Compound; Space group; Case; Theory; Remark; Result
Al3As4Ga3P2; P3m1; -; HSE06; -; calculated band gap 1.8 eV
Cd5SSe3Te; R3m; -2.4% uniaxial deformation along [11-20]; LDA; -; "energy relative to the unstrained cell 1.922 meV/atom; uniaxial stress, positive in tension -0.973 GPa"
SbScSnTe4; R3m; -2% uniaxial deformation along [0001]; HSE06; -; calculated band gap 0.6 eV
AgCa2Ga; Fm-3m; -; SevenNet-0 (machine-learned potential); -; "shear modulus (Hill average) 17.55 GPa; Young's modulus (Hill average) 45.76 GPa; elastic constant C11 59.26 GPa; elastic constant C12 28.65 GPa; elastic constant C44 19.23 GPa; Poisson's ratio (Hill average) 0.304"
C2GaNb3; P63/mmc; -; PET-OMAD-S (machine-learned potential); -; volume 13 Å³ per atom
BaCdGa3; I-4m2; -; PET-MAD-S 1.6 (machine-learned potential); -; "elastic constant C44 41.11 GPa; Poisson's ratio (Hill average) 0.222; longitudinal speed of sound in a polycrystal 3.693 km/s; transverse speed of sound in a polycrystal 2.207 km/s; elastic Debye temperature 253.4 K"
TiNbSe4; P2/m; -; PBEsol+DMFT; -; calculated band gap 0.0 eV
Sc2GeTe; P63/mmc; -; MACE-MPA-0 (machine-learned potential); without LO-TO splitting; top optical phonon 246 cm⁻¹